First-principles data

With r2SCAN, we obtain for a (110)-oriented surface of V₃MnIr₄ in Cmmm an E_surf of 2.80 J/m².